{"formula": "aluminum nitride", "case": "O–vacancy complex (O_N–v_Al), charge +1, spin 3/2, about Cs symmetry, nucleus: Al with 4 N at 1.88 to 1.90 Å, 1.9 Å from the atom with the most spin, mean of 2 alike", "xc": "HSE", "remark": "a state with opposed spins is lower; the ground state is unsure", "e²qQ/h of ²⁷Al [MHz]": 4.56, "electric field gradient asymmetry parameter": 0.16, "net spin within the atom's Voronoi cell [electrons]": 0.002, "l = 0 projected spin population in the atom's PAW sphere [electrons]": -0.003, "atomic p spin population ρ_p (PAW sphere) [electrons]": -0.005, "d-orbital spin population in the atom's PAW sphere [electrons]": 0.004}
{"formula": "α-Al2O3", "sg": "R-3c", "case": "F on O's site, charge 0, spin 1/2, about C2 symmetry, nucleus: Al with 6 O at 1.82 to 1.99 Å, 2.76 Å from the atom with the most spin, mean of 2 alike", "xc": "r²SCAN on HSE06 geometries", "remark": "this charge is never the stable one", "e²qQ/h of ²⁷Al [MHz]": -3.43, "net spin within the atom's Voronoi cell [electrons]": 0.009}